Calculated properties

Crystal; Symmetry; Method; Remark; Energy of mixing ΔE_mix (reference states: BaTiP2S8 and BaTiAs2S8, both in space group P-3) [meV atom⁻¹]
trigonal BaTiAsPS8; No. 143; optB88-vdW; doubtful: it includes the strain energy of another functional's geometry; 1.586